Calculated properties

Formula, Space group, Theory, Result, observed
monoclinic La6Co2In, "C2/m, no. 12", r2SCAN, unscreened intraband plasma energy 2.72 eV; minimum unscreened plasma energy over polarizations 2.38 eV; ħω of the lowest plasmon 11.49 eV; negative of the ratio of the real to the imaginary part of the permittivity at 633 nm 0.12; percentage of solar radiation absorbed by an opaque slab 38 %; visible transmittance T_vis at a film thickness of 10 nm 20 %, -
orthorhombic Y2Ag3, "Fdd2, no. 43", r2SCAN, ε_2 at 0.5 eV excluding the intraband (Drude) term 117; ε_2 at 0.75 eV excluding the intraband (Drude) term 63; ε_2 at 1 eV excluding the intraband (Drude) term 42; ε_2 at 1.25 eV excluding the intraband (Drude) term 30; ε_2 at 1.5 eV excluding the intraband (Drude) term 23; ε_2 at 2 eV excluding the intraband (Drude) term 11, -
tetragonal La2NiAg, "P4/mmm, no. 123", r2SCAN, plasma energy ħω_p 4.76 eV; √⟨v_F²⟩ 4.31 ×10⁵ m/s; electrical resistivity times electron MFP 10.2 ×10⁻¹⁶ Ω m²; smallest principal plasma frequency 4.65 eV; largest intraband plasma frequency 4.81 eV; resistivity × MFP along the best axis 9.86 ×10⁻¹⁶ Ω m², -
orthorhombic AgCuScSe3, "Cmcm, no. 63", r²SCAN+rVV10, average QTAIM atomic volume of Ag 18.9 Å3; average QTAIM atomic volume of Cu 12.8 Å3; average QTAIM atomic volume of Sc 10.6 Å3; average QTAIM atomic volume of Se 26.4 Å3, -
tetragonal IrPd2Pt, "P4mm, no. 99", r2SCAN, CIE L* 90; a* coordinate in CIELAB color space 0.00; colour coordinate b* 3; CIELAB chroma C* 3, -
V2NiPt9, P4/mmm, r2SCAN, shortest V–Pt distance 2.68 Å; shortest Ni–Pt distance 2.74 Å; first-neighbor distance r(Pt–Pt) 2.74 Å, -
orthorhombic Pb2FePaO8, "Cmmm, no. 65", r2SCAN, Pb-site V_zz -8.72 ×10²¹ V/m²; asymmetry parameter η of the Pb EFG tensor 0.48; Fe-site V_zz -1.28 ×10²¹ V/m²; asymmetry parameter η of the Fe EFG tensor 0.28, -
Ta2Sn, I4/mmm, r2SCAN, B_0 178 GPa, -
orthorhombic Y6Zn5Sn, "Cmmm, no. 65", r2SCAN, shortest Y–Zn distance 3.00 Å; shortest Y–Sn distance 3.15 Å, -
Cr4Pt15Cu, P4/mmm, r2SCAN, partial DOS of Cr 3d states at E_F per eV and Cr atom 1.33; partial DOS of Pt 5d states at E_F per eV and Pt atom 1.11; partial DOS of Cu 3d states at E_F per eV and Cu atom 0.28, -
tetragonal IrPdAl2, "P4/mmm, no. 123", r2SCAN, D(E_F) 0.30 per eV per atom, -
trigonal TlLu(SeO4)2, "P-3m1, no. 164", r2SCAN, average volume per atom 18 Å³/atom, -
V2MoCr3, Cmmm, r2SCAN, average interband contribution to Im(ε) in the 800–2500 nm range 21, -
tetragonal NaBiF4, "P4/mmm, no. 123", r²SCAN+SOC, SOC-induced valence-band spin splitting 0.00 meV; valence-band linear Rashba/Dresselhaus spin-splitting coefficient 0.00 eV Å; conduction-band spin splitting 0.00 meV; conduction-band spin-splitting constant α 0.00 eV Å, -
cubic YZrRu4, "F-43m, no. 216", r2SCAN, ε_2 at 3 eV excluding the intraband (Drude) term 13; ε_2 at 5 eV excluding the intraband (Drude) term 9.4, -
C8H10Cl2O2Ru, P-1, r²SCAN+rVV10, shortest H–O distance 0.98 Å; shortest H–C distance 1.08 Å; shortest C–O distance 1.33 Å; shortest Ru–C distance 2.14 Å; shortest H–Cl distance 2.20 Å; shortest Ru–Cl distance 2.42 Å, -
monoclinic K3ZnB5O10, "P21/c, no. 14", r2SCAN, valence-band hole effective mass at an angle of 12° to the reciprocal axis a* 9.2 mₑ; m_h at 12° to [001] 11 mₑ; effective mass of holes in the b direction 42 mₑ, -
monoclinic K2SnBr6, -, r²SCAN+rVV10, B_0 16 GPa, K2SnBr6 (phase not stated): bulk modulus 12.5 GPa
In4SnTe5, I4/mmm, r²SCAN+rVV10, indium 5s occupation number per atom 1.5; E_F-referenced center of mass of the occupied In 5s partial DOS -4.77 eV; indium 5p occupation number per atom 1.6; tin 5s occupation number per atom 1.8; E_F-referenced center of mass of the occupied Sn 5s partial DOS -6.47 eV; tin 5p occupation number per atom 2.0, -
orthorhombic Ti4CP2, "Pbam, no. 55", r2SCAN, B_0 158 GPa, -
triclinic C12H19BO4, "P-1, no. 2", r²SCAN+rVV10, carbon 2p occupation number per atom 2.9; occupied C 2p band center relative to the valence band maximum -5.04 eV; hydrogen 1s occupation number per atom 0.7; occupied H 1s band center relative to the valence band maximum -5.45 eV; boron 2p occupation number per atom 1.3; occupied B 2p band center relative to the valence band maximum -5.55 eV, -
triclinic C18H22Br4Hg2S2, "P-1, no. 2", r²SCAN+rVV10 shifted to the HSE06 gap, RI at 589 nm (vibration direction 39° from b) 1.80; index of refraction at 589 nm for light polarized 40° from the c-axis 1.99; refractive index for 589 nm light polarised at an angle of 33° to the a-axis 2.04, -
tetragonal CaPdZnSi2, "I-4m2, no. 119", r2SCAN, CIE L* 68; a* coordinate in CIELAB color space 0.00; colour coordinate b* -5; CIELAB chroma C* 5, -
tetragonal Y3Mg2Ag, "P4/mmm, no. 123", r2SCAN, D(E_F) 0.79 per eV per atom, -